* clean Cu(111), reaction Cu(hfac)2 → Cu(hfac)* + hfac* (Cu(hfac)2 = bis(hexafluoroacetylacetonato)copper), lateral cell area: 1.48 nm²: RPBE//r2SCAN+rVV10 (remark: r2SCAN+rVV10 missed its lab check on barriers) E_TS relative to the separated reactants 1.24 eV, maximum activation energy from any minimum along the reaction path 0.10 eV
* bare W(110), reaction [C2H5O]* + Hf(NMe2)4 → NMe2* + [C2H5O]Hf(NMe2)3 (Hf(NMe2)4 = tetrakis(dimethylamido)hafnium) at a full inhibitor layer of ethanol (bound by EtOH → C2H5O* + ½ H2; 6.7 per nm²), 1.48 nm² cell: rev-vdW-DF2//r2SCAN+rVV10 (remark: not checked against measurements; an inhibitor lifts off the surface, over an unknown barrier; an unconfirmed saddle) E_TS relative to the separated reactants 2.01 eV, transition-state energy relative to the adsorbed state 2.62 eV
* amorphous SiO2 surface bearing 4.1 OH groups per nm², reaction O-H* + HfI4 → O-HfI3* + HI, lateral cell area: 1.45 nm²: HSE06-D3(BJ)//r2SCAN+rVV10 (remark: r2SCAN+rVV10 missed its lab check on barriers; one patch of a glass that a learned potential made; the slab has a lower form) E_TS relative to the separated reactants -0.94 eV
* bare Ru(0001), reaction Hf(NMe2)4 → Hf(NMe2)3* + NMe2* (Hf(NMe2)4 = tetrakis(dimethylamido)hafnium) at a full inhibitor layer of pivalic acid (bound by tBuCOOH → C5H9O2* + ½ H2; 3.8 per nm²), 1.57 nm² cell: optB88-vdW//r2SCAN+rVV10 (remark: not checked against measurements; from a constrained structure, not a true saddle) E_TS relative to the separated reactants 4.44 eV, transition-state energy relative to the adsorbed state 5.31 eV, E_TS(inhibited) − E_TS(uninhibited), each at its best site 7.00 eV
* (110)-oriented Mo with a (2×1) superstructure of O in threefold hollows (one O per two surface Mo atoms), reaction Hf(NMe2)4 → Hf(NMe2)3* + NMe2* (Hf(NMe2)4 = tetrakis(dimethylamido)hafnium), lateral cell area: 1.12 nm²: rev-vdW-DF2//r2SCAN+rVV10 (remark: r2SCAN+rVV10 missed its lab check on barriers; from a constrained structure, not a true saddle) E_TS relative to the separated reactants 0.31 eV
* NH2/NH-terminated amorphous Si3N4 (4.3 NH2/nm², 4.3 NH/nm²), reaction [C11H19O2]* + Hf(NMe2)4 → NMe2* + [C11H19O2]Hf(NMe2)3 (Hf(NMe2)4 = tetrakis(dimethylamido)hafnium) at a full inhibitor layer of 2,2,6,6-tetramethyl-3,5-heptanedione (enol) (bound by Hthd + NH2* → C11H19O2* + NH3; 1.7 per nm²), less one molecule per cell,, lateral cell area: 1.16 nm²: HSE06-D3(BJ)//r2SCAN+rVV10 (remark: not checked against measurements; from a constrained structure, not a true saddle; its edge-sharing tetrahedra may be unusually reactive; one patch of a glass that a learned potential made; other bonds change too; the reference layer relaxed to a lower form; the slab has a lower form) E_TS relative to the separated reactants 4.37 eV, transition-state energy relative to the adsorbed state 5.51 eV
* Si22C22O33H66 supercell representing low-k OSG (SiCOH) with one terminal methyl per Si, reaction Si-O + HCl → Si-Cl + H-O of one molecule with one Si-O bond, at one 1.64 Å bond picked for a low transition state, with the attacked Si bonded to O at 1.61, O at 1.64, O at 1.64 and C at 1.84 Å, and the leaving O to 2 Si at an angle of 127° to the bond: r2SCAN on r2SCAN+rVV10 geometries (remark: barely checked against measurements; the glass is a bond-switching model; probably about 0.2 eV too low, to judge by coupled cluster on molecules) energy of the transition state with respect to the separated reactants (free molecule and glass) 1.17 eV, activation energy relative to the molecule's lowest-energy state next to the bond 1.44 eV
* Si(100)-(2×1) surface with every surface dimer terminated by one Cl per atom, etch step (*Ge)SiCl3 + Cl(g) → *Ge• + SiCl4(g) (Cl• breaking the last Si-Ge back bond, from the Si side; once the site has reacted with 2 Cl2; Ge in place of three of the site's Si neighbours), lateral cell area of 1.18 nm²: r2SCAN+rVV10 (remark: this method missed its lab check on barriers; a lower path may exist; includes the strain of a crowded layer; semilocal DFT tends to lower or remove radicals' barriers; without the halogen atom's spin-orbit coupling) transition state energy with respect to the separated reactants 0.07 eV